Computed values

r2SCAN run on beta-gallium oxide, complex formed by calcium at the gallium position and lithium at the gallium position, most favourable atomic arrangement for each defect charge (remark: the supercell may bias an open shell's anisotropy; not checked against measurements) finished: slope of the formation energy with tensile biaxial strain in the (001) plane (charge 0) = -274 meV/%, slope of the formation energy with tensile strain under uniaxial stress along [100] (charge 0) = -87 meV/%
DD-r2SCAN run on orthorhombic hafnium oxide [Pca2_1], complex formed by nitrogen at the oxygen position and yttrium at the hafnium position, most favourable atomic arrangement for each defect charge (remark: the supercell may bias an open shell's anisotropy; not checked against measurements) finished: slope of the formation energy with tensile biaxial strain in the (001) plane (charge +1, Fermi level at the valence band top) = -215 meV/%, slope of the formation energy with tensile strain under uniaxial stress along [100] (charge +1, Fermi level at the valence band top) = -16 meV/%
DD-r2SCAN run on corundum (alumina), complex formed by carbon at the oxygen position and germanium at the aluminum position, most favourable atomic arrangement for each defect charge (remark: the supercell may bias an open shell's anisotropy; not checked against measurements) finished: slope of the formation energy with tensile biaxial strain in the (001) plane (charge 0) = -202 meV/%, slope of the formation energy with tensile strain under uniaxial stress along [100] (charge 0, minimum over orientations) = -90 meV/%, slope of the formation energy with tensile strain under uniaxial stress along [100] (charge 0, maximum over orientations) = -55 meV/%
HSE06 run on monoclinic ZrO2 [P21/c], Ca on Zr's site next to Ta on Zr's site, in its lowest form at each charge (remark: the supercell may bias an open shell's anisotropy; not checked against measurements) finished: slope of the formation energy with tensile biaxial strain in the (001) plane (charge -2, Fermi level at the valence band top) = -180 meV/%, slope of the formation energy with tensile strain under uniaxial stress along [100] (charge -2, Fermi level at the valence band top) = -105 meV/%
HSE06 run on α-quartz silica [P3_221], complex formed by sulfur at the oxygen position and an oxygen interstitial, most favourable atomic arrangement for each defect charge (remark: the supercell may bias an open shell's anisotropy; not checked against measurements) finished: slope of the formation energy with tensile biaxial strain in the (001) plane (charge +1, Fermi level at the valence band top) = -133 meV/%, slope of the formation energy with tensile strain under uniaxial stress along [100] (charge +1, Fermi level at the valence band top, minimum over orientations) = -116 meV/%, slope of the formation energy with tensile strain under uniaxial stress along [100] (charge +1, Fermi level at the valence band top, maximum over orientations) = -31 meV/%
HSEsol run on rutile tin dioxide [P4_2/mnm], scandium at the tin position, most favourable atomic arrangement for each defect charge (remark: the supercell may bias an open shell's anisotropy; not checked against measurements) finished: slope of the formation energy with tensile biaxial strain in the (001) plane (charge +1, Fermi level at the valence band top) = -61 meV/%, slope of the formation energy with tensile strain under uniaxial stress along [100] (charge +1, Fermi level at the valence band top) = -12 meV/%
DD-r2SCAN run on α-quartz germanium dioxide, complex formed by hafnium at the germanium position and nitrogen at the oxygen position, most favourable atomic arrangement for each defect charge (remark: the pair may not be bound; the supercell may bias an open shell's anisotropy; not checked against measurements) finished: slope of the formation energy with tensile biaxial strain in the (001) plane (charge 0) = -74 meV/%, slope of the formation energy with tensile strain under uniaxial stress along [100] (charge 0, minimum over orientations) = -53 meV/%, slope of the formation energy with tensile strain under uniaxial stress along [100] (charge 0, maximum over orientations) = 13 meV/%
DD-r2SCAN run on ordered Hf0.5Zr0.5O2 [Pc], complex formed by yttrium at the zirconium position and an oxygen vacancy defect, ordered alloy, lowest-energy configuration for each charge state (remark: the supercell may bias an open shell's anisotropy; not checked against measurements) finished: slope of the formation energy with tensile biaxial strain in the (001) plane (charge 0) = -45 meV/%, slope of the formation energy with tensile strain under uniaxial stress along [100] (charge 0) = -9 meV/%